[r²SCAN+rVV10] amorphous HfO2 with 6.7 OH per nm², C atom (bonded to 3 H and N; one of 8 alike) of intact adsorbed Hf(NMe2)4, coverage 0.84 per nm² (remark: one small patch, and a learned potential made the glass; at best metastable, as a reacted form is lower; a bond of the surface opens): shortest C-H bond distance = 1.09 angstrom, maximum bond distance r_max(C–H) = 1.10 angstrom, carbon–nitrogen bond length = 1.45 angstrom, height above the topmost non-hydrogen atom of the adsorbate-free surface = 4.0 angstrom
[r²SCAN+rVV10] bare Ru(0001) slab, C atom (bonded to 3 H and C) of intact adsorbed SiMe3(OEt), adsorbate coverage of 0.99 per nm² (remark: at best metastable, as a reacted form is lower): shortest C-H bond distance = 1.09 angstrom, maximum bond distance r_max(C–H) = 1.10 angstrom, bond length d(C-C) = 1.50 angstrom, height above the topmost non-hydrogen atom of the adsorbate-free surface = 3.3 angstrom